Calculated properties

PBEsol on r²SCAN geometries predicts that Pd on Zr's site in amorphous Ni50Zr50 (mean over sites) (remark: not checked against measurements; a learned potential made the glass; only 1 site gave a value; sites were chosen for an easy hop of the host's atom) has a binding energy to a neighbouring Zr vacancy (positive if they attract) of -0.27 eV and a barrier to hop into a neighbouring Zr vacancy of 0.53 eV.
RPBE on r²SCAN geometries gives Hf substituted at the Zr position in non-crystalline Ni50Zr50 (sample mean, one value per site) (remark: not checked against measurements; a learned potential made the glass; only 2 sites gave a value; sites were chosen for an easy hop of the host's atom) a binding energy to a neighbouring Zr vacancy (positive if they attract) of -0.04 eV and a barrier to hop into a neighbouring Zr vacancy of 0.21 eV.
RPBE on r²SCAN geometries gives B on Zr's site in amorphous Zr41Si11N48 (mean over sites) (remark: not checked against measurements; a learned potential made the glass; some hops differ from the host atom's; some hops don't start from their lowest state; sites were chosen for an easy hop of the host's atom) a binding energy to a neighbouring Zr vacancy (positive if they attract) of 0.10 eV and an activation energy of the vacancy hop relative to Zr's own (barrier difference less binding) of -0.93 eV.
RPBE on r²SCAN geometries gives In substituted at the Zr position in non-crystalline Ni50Zr50 (sample mean, one value per site) (remark: not checked against measurements; a learned potential made the glass; only 2 sites gave a value; sites were chosen for an easy hop of the host's atom) a binding energy to a neighbouring Zr vacancy (positive if they attract) of 0.04 eV and a barrier to hop into a neighbouring Zr vacancy of 0.23 eV.